DFT results

When InAlO₃ [Cm] is calculated with LDA, the effective mass of electrons is 0.26 m₀. We ran PBEsol on ZnAlPS [R3m] and found that its effective mass of electrons is 0.20 m₀. As measured, unstrained CuI (F-43m) has an electron mass of 0.33 m_e (weighted average over directions). We ran RPBE+U on gamma-CuI [F-43m] (+1% biaxial strain in the (111) plane) and found that its effective mass of electrons is 0.20 m₀. When SrMgGe [F4̄3m] is calculated with LDA (remark: doubtful), the effective mass of electrons is 0.47 m₀. When InGaO3 [R-3] (-2.4% biaxial strain in the (0001) plane) is calculated with GLLB-SC, the effective mass of electrons is 0.26 m₀. When Li5AgO2S [P4/mmm] (-0.75% uniaxial strain along [100]) is calculated with optB88-vdW, the effective mass of electrons is 0.96 m₀. We ran PBEsol on Ba₂ZrPbO₆ [P4/mmm] and found that its effective mass of electrons is 0.29 m₀. When CdZnSSe [Cm] (+3% equibiaxial strain in (010)) is calculated with SCAN, the effective mass of electrons is 0.12 m₀.